## exchange equilibrium [Ge(C₂H₃O₂)(OH)₅]^2- + C₂H₄O₂ <=> [Ge(C₂H₃O₂)₂(OH)₄]^2- + H₂O in aqueous medium, ligand, in any protonation state: acetate
r²SCAN-D4/SMD//B3LYP-D4 with no outer waters results
remark: not checked against measurements, and ωB97M-V/SMD's mean absolute error on binding constants is 9.3 log units
log Keq at 25 °C: 4.1

## O/Ru(0001) at θ = 1/4 ML, hcp hollow sites, (2×2), band of the C-H stretch of CH2 bonded to C and Ru (the higher in wavenumber of 2 such; one mode per cell) at the reacting site after the step Pt(MeCp)Me3 → C9H15Pt* + H* (Pt(MeCp)Me3 dissociates at a C-H bond of the ring's methyl), cell area 1.0 nm²
DFT-PBEsol results
remark: such values missed their lab check in r2SCAN+rVV10; the product may have lower forms
harmonic vibrational frequency: 2933 1/cm

## an intermediate of the gas-phase ligand exchange Sc(Me-amd)Cp2 + BH3 → ScHCp2 + BH2N(C(CH3)(NCH3))(CH3), singlet, with both the old and the new bonds; Me-amd: N,N'-dimethylacetamidinate
r²SCAN-D4//ωB97X-D3(BJ) results
remark: not checked against measurements
enthalpy relative to the separated reactants at 298 K: -163.4 kJ mol⁻¹

## c-silicon, substitutional selenium atom adjacent to an interstitial chlorine atom, μ_tot(q = +1) = 0 μB, μ_tot(q = 0) = 1 μB
HISS results
remark: it has rearranged away from the named sites; depends on the cell's size; such values missed their lab check
E_rel (q = +1, from the q = 0 geometry): 0.02 eV
SHR in charge state +1, from the geometry of charge state 0: 0.60
effective vibrational energy ħΩ of the charge +1 state along the +1/0 configuration coordinate: 29 meV
E_rel (q = 0, from the q = +1 geometry): 0.02 eV
SHR in charge state 0, from the geometry of charge state +1: 0.56
effective vibrational energy ħΩ of the charge 0 state along the +1/0 configuration coordinate: 27 meV

## amorphous GaZnO_x (Ga/Zn = 1/5), Zn atom (bonded to 3 O; to 4 O without the defect; 1.49 Å from the defect) at an O vacancy (charge 0; the missing O was bonded to 1 Ga and 2 Zn; nearest metals Ga at 1.5 Å, Zn at 1.5 Å, Zn at 1.8 Å, Ga at 3.1 Å and Zn at 3.2 Å)
DFT-r2SCAN results
remark: such values missed their lab check; a learned potential made the glass
⁶⁷Zn quadrupolar coupling constant C_Q: 6.9 MHz
asymmetry parameter η of the electric field gradient tensor: 0.25

## dangling bond on a Si atom bound to one other Si and two O atoms in the vicinity of the SiO₂ interface on (110) Si₀.₇₅Ge₀.₂₅ pseudomorphic to Si, 1.4 Å into the amorphous SiO2 from interface 1, total charge 0, reaction: Si-Cl + H2O → Si-OH + HCl
RPBE results
remark: one path at one site in one model; not checked against measurements
reaction energy, ΔE: -0.09 eV

## amorphous HfO₂ sandwiched between TiN(001) electrodes, O atom (bonded to 3 Hf at 2.04 to 2.13 Å; 2.0 Å from the defect's centre; 3.5 Å into the amorphous HfO2 from the electrode's outer plane) at interstitial H (1.6 Å into the amorphous HfO2 from the electrode's outer plane) in a stack
DFT-r2SCAN results
remark: one small model of the interface; the stack has a lower, rebuilt form; includes a wider rearrangement of the stack; atoms move off their sites
ground-state Bader charge of O: -1.33 e
electron gain on the core-hole atom in bands within about 1 eV of the Fermi level: 0.00

## intermediate of the gas-phase ligand exchange Rh(EtCp)(cod) + AlCl3 → Rh(cod)Cl + Al(EtCp)Cl2, singlet, with both the old and the new bonds; cod: 1,5-cyclooctadiene
ωB97M-V//ωB97X-D3(BJ) results
remark: not checked against measurements
enthalpy relative to the separated reactants at 298 K: -47.5 kJ mol⁻¹

## a-SiC:H (42 at.% H, Si₄₀C₄₄H₆₀), one NO molecule, in the limiting constriction of one cell, whose centre lies 1.84 Å from the nearest atom of the undistorted network, shortest contact 1.84 Å for N···H
rev-vdW-DF2 on r²SCAN+rVV10 geometries results
remark: not checked against measurements; the glass is a bond-switching model; the search can miss sites where the gas takes an electron or reacts; for the intact gas, which may also react with the glass
gas permeation barrier, taken as the maximum insertion energy along the easiest path through the glass with respect to the free gas: 1.38 eV
diffusion barrier (highest point on the lowest-barrier path through the glass, relative to the lowest-energy site): 1.76 eV

## H diffusion along the coincidence interface of Ir(111) with TiN(001), coincidence-site match of 16:11 surface cells, θ = 4.3°, TiN strain 3.6%, 0.3%
RPBE results
remark: the same calculation in r2SCAN missed its lab check; an idealized interface
interstitial H migration energy along [1̄01]: 0.27 eV
interstitial H migration energy along [12̄1]: 0.27 eV

## wurtzite GaN (P63mc), B on Ga's site next to Fe on Ga's site, charge +1, spin 3, about C1 symmetry, nucleus: Ga with 4 N at 1.93 to 1.95 Å, 3.16 Å from the atom with the most spin
DD-PBE0 on HSE06 geometries results
remark: a state with opposed spins is lower; not HSE06's ground state; the isotropic part lacks core polarization
A_iso(⁶⁹Ga): -9.94 MHz
⁶⁹Ga anisotropic hyperfine parameter b (A∥ = a + 2b): 0.91 MHz

## MoH2Cp2 adsorbed on Mo(321) precovered with 10.8 H per nm², surface cell area 1.67 nm²
r²SCAN+rVV10//rev-vdW-DF2 results
remark: the same calculation in rev-vdW-DF2 missed its lab check on clean surfaces; an adsorbate's ring lies on the surface, and has nearly left its metal
chemisorption or physisorption energy (negative if bound): -3.52 eV

## substitutional Rh on the Al site 4.3 Å beneath the Al/Rh-terminated (110) surface of RhAl
RPBE on rescaled rev-vdW-DF2 geometries results
remark: the same calculation in rev-vdW-DF2 missed its lab check on pure metals
substitutional energy of Rh at the Al site (μ_Rh and μ_Al from the pure solids): 2.96 eV

## Langmuir–Hinshelwood step acac(a) + NH₃(a) → Hacac(a) + NH₂(a) over Rh(100), Hacac: acetylacetone (enol), acac: acetylacetonate
RPBE//rev-vdW-DF2 results
remark: not checked against measurements
energy of reaction with all species adsorbed separately: 0.02 eV

## Ta in place of Hf paired with N in place of O at the 180° domain wall on (100) in polar orthorhombic (Pca21) HfO2, with the tetragonal pattern reversed and the polar layers in register, charge 0, defect at (0, 0, 0) and (0.25, -0.25, 0.25) of the non-polar parent's cell, 3-fold O site, one defect per 51 Å² of wall
r²SCAN+rVV10 results
remark: not checked against measurements; the wall slides freely from some places
defect binding energy at the domain wall, where positive values favour binding: 0.094 eV

## gas-phase dissociative electron attachment e⁻ + W(O)Et4 → WEt4⁻ (rearranged) + O
r²SCAN-D4//ωB97X-D3(BJ) results
remark: not checked against measurements
thermodynamic threshold energy at 0 K: 6.71 eV

## hydrogen-covered silicon (001)-2×1 surface with its in-plane lattice parameter changed by −1.5%, neutral N atom on Si's site, 2.29 nm² surface cell
RPBE//r²SCAN+rVV10 results
remark: r2SCAN+rVV10 missed its lab check; includes a rearrangement of the surface; the dopant has lost some of that site's bonds
segregation energy from the ninth to the second atomic layer, negative if favourable: -0.69 eV

## InGaZnO₄ (amorphous, 6.9 surface OH per nm²), surface Ga atom (bonded to 4 O, and to N of the adsorbate; 0.9 Å below the adsorbate-free surface's top heavy atom) beside the adsorbed product of the step O-W(NtBu)2(NMe2)* + H2O → O-W(NtBu)2(OH)* + HNMe2 (earlier: W(NtBu)2(NMe2)2 binds at O-H and loses NMe2 as HNMe2), at a coverage of 0.86/nm²
PBEsol ΔSCF on r²SCAN+rVV10 geometries results
remark: its lab check passed, but had no case like this; one small patch, and a learned potential made the glass; the surface is metastable, as it has a lower form; the product may have lower forms
binding energy offset of the gallium 2p3/2 photoemission peak from the substrate's own peak: 0.08 eV

## the gas-phase protolysis Mo(OH)3Cl2 + H2O → Mo(OH)4Cl + HCl
PW6B95-D3(BJ)//ωB97X-D3(BJ) results
remark: the same calculation in ωB97M-V missed its lab check on activation energies
Δ‡H at 298 K (doublet PES, referenced to separated reactants): 19.4 kJ mol⁻¹

## SnSe₂-supported ZrSSe layer (S-Zr-Se bottom to top) in AbC BcA registry, stacking written from the bottom layer up, anion sites capitalized, lattice mismatch fully accommodated by strain
HSE06 on r²SCAN+rVV10 geometries results
remark: not checked against measurements
vacuum-aligned VBM (top-side vacuum, at fractional distance 0.24 from Γ to M): -6.479 eV
share of the VBM partial charge density in layer 1 from the bottom: 100 %
share of the VBM partial charge density in layer 2 from the bottom: 0.00 %
CBM energy at the M point referenced to the top-surface vacuum level: -5.178 eV
layer-resolved CBM weight (layer 1, numbered bottom to top): 61 %
layer-resolved CBM weight (layer 2, numbered bottom to top): 39 %

## CaF₂(111) surface, reaction Ca(C2H5)2* → Ca vacancy + Ca(C2H5)2(g) at a top Ca atom (originally bonded to 7 F), 1.52 nm² surface cell
r²SCAN+rVV10 results
remark: not checked against measurements
energy change on desorption of the etch product: 5.66 eV

## tetragonal rutile stannic oxide, nickel atom occupying a tin lattice site, charge +1, spin 1/2, about C2v symmetry, nucleus: O with 1 Ni at 1.85 Å and 2 Sn at 2.11 Å, 3.78 Å from the atom with the most spin
DFT-HSE06 results
¹⁷O A-tensor eigenvalue of smallest magnitude: 0.84 MHz
principal component of A(¹⁷O) with the second-largest magnitude: 3.73 MHz
oxygen-17 hyperfine interaction tensor eigenvalue farthest from zero: 10.1 MHz
core correction A1c to the ¹⁷O Fermi-contact hyperfine coupling: -1.09 MHz

## the aqueous conversion of [In(C2HO4)(H2O)5]²⁺ (octahedral, singlet, ligand bound by 1 carboxyl O, protonated at carboxyl O) to [In(C2HO4)(H2O)6]²⁺ (pentagonal bipyramidal, singlet, ligand bound by 1 carboxyl O, protonated at carboxyl O), balanced by liquid water; ligand, in any protonation state: oxalate
r²SCAN-D4/SMD//B3LYP-D4 with no outer waters results
remark: not checked against measurements
Gibbs energy change under standard-state conditions at 25 °C: 14.3 kJ mol⁻¹

## amorphous InZnO_x (In/Zn = 2/1), O atom (bonded to 3 In and 2 Zn; to 2 In and 2 Zn without the defect; 3.51 Å from the defect) at an O vacancy (charge +2; the missing O was bonded to 3 In and 1 Zn; nearest metals In at 2.3 Å, Zn at 2.4 Å, In at 2.7 Å, In at 2.8 Å and In at 3.0 Å)
LAK on r²SCAN geometries results
remark: such values missed their lab check; a learned potential made the glass; includes a lasting rearrangement of the glass; the sign means little, as η is near 1
nuclear quadrupole coupling constant C_Q of ¹⁷O: 2.72 MHz

## N diffusion along the coincidence interface of Ru(0001) with N-terminated TiN(111), matched at 16:13 surface cells, rotated by 13.9°, TiN strained by 0.3% and 0.3%
RPBE results
remark: the same calculation in r2SCAN missed its lab check; an idealized interface
energy penalty for substitutional occupancy by N relative to its most stable state there: 0.11 eV

## ferroelectric Pca2_1 Hf₀.₅Zr₀.₅O₂(001) film sandwiched between Mo(110) electrodes under short-circuit conditions, 8 cation planes thick, ordered alloy, bcc Mo strained to fit the film, single domain, polarization counted from cubic fluorite, with Sn in place of all the outermost cations at its top interface, polarized toward the top interface
r²SCAN+rVV10 results
remark: not checked against measurements
mean bulk cation–anion polar displacement along the out-of-plane direction: 0.29 Å

## interstitial In near the interface of amorphous HfO2 on amorphous In3GaZn2O8, 1.0 Å into the amorphous HfO2 from interface 1, bonded to 4 O at charge +3, bonded to 1 In + 3 O at charge +1, Fermi level at the VBM of amorphous In3GaZn2O8, against tetragonal In
DFT-r2SCAN results
remark: one site in one model; includes a wider rearrangement of the stack; not converged with the cell's size; not checked against measurements
defect formation energy E_f for q = +3: -2.99 eV
defect formation energy E_f for q = +2: -1.90 eV

## (0001) surface of α-Al₂O₃, hydroxylated with 15.3 bridging OH per nm², reaction O-H* + B(OEt)3 → O-B(OEt)2* + EtOH (first ligand exchange), 1.37 nm² supercell
r²SCAN+rVV10 results
remark: not checked against measurements
ΔE_ads of the pre-reaction complex (negative when bound): -1.04 eV
overall reaction energy ΔE (isolated reactants → isolated products): -0.23 eV
E(adsorbed products before desorption) − E(separated reactants): -1.07 eV
desorption energy E_des of the gaseous product: 0.85 eV

## CH₃OH* → CH₂OH* + H* on Ir(211) already carrying 1.8 × 10¹⁴ CH₂CHCH₂/cm², surface cell area 1.09 nm²
RPBE//rev-vdW-DF2 results
remark: not checked against measurements
energy of reaction with all species adsorbed separately: -0.59 eV

## clean GaP (110), reaction Mg (adatom) + Ga (top layer) → Mg (top layer) + Ga (adatom) (incorporation of an adatom), 1.25 nm² surface cell
ωB97M-V//r²SCAN+rVV10 results
remark: not checked against measurements
E_incorp (negative if energetically favourable): -0.40 eV

## bond-breaking step that turns adsorbed SiCl₂OCH(CH₃)₂ into adsorbed SiClOCH(CH₃)₂ plus chlorine adatom on Si/Ti-terminated Ti₅Si₃(0001)
harmonic transition-state theory on RPBE//rev-vdW-DF2 results
remark: the program warned about an electronic state; further bonds break past the saddle
lg(k_fwd/s⁻¹) at 200 °C: 5.1
lg(k_fwd/s⁻¹) at 300 °C: 6.5
lg(k_fwd/s⁻¹) at 400 °C: 7.5
log10 of the backward rate constant in site⁻¹ s⁻¹ at 300 °C and unit coverages: -3.4

## Al-site Si near the a-Al₂O₃/a-InGa₃Zn₂O₈ interface, within a-Al₂O₃, 0.3 Å beyond interface 2, first shell of 4 O
DFT-r2SCAN results
remark: one site in one model; shallow levels aren't counted
charge state stable throughout the band gap of amorphous InGa₃Zn₂O₈: 1 e